| Compound | Space group | Case | Functional | Result |
|---|---|---|---|---|
| zincblende GaSb | - | (111) in-plane biaxial strain of +2.4% | DFT-r2SCAN | strain energy E_s 12.03 meV/atom; half-trace of the in-plane stress tensor (compression negative) 2.639 GPa |
| ZnAl2SnO6 | P-3m1 | +0.8% biaxial strain in the (0001) plane | vdW-DF2 | strain energy E_s 1.414 meV/atom; half-trace of the in-plane stress tensor (compression negative) 2.364 GPa |
| YSc3O8 | Cm | +1.6% biaxial strain in the (010) plane | DFT-PBEsol | strain energy E_s 4.592 meV/atom; half-trace of the in-plane stress tensor (compression negative) 4.243 GPa |
| rhombohedral AgCNS | R3m | +1.5% uniaxial strain parallel to [1-100] | DFT (LDA) | strain energy E_s 0.121 meV/atom; stress along the uniaxial loading direction (positive for tension) 0.172 GPa |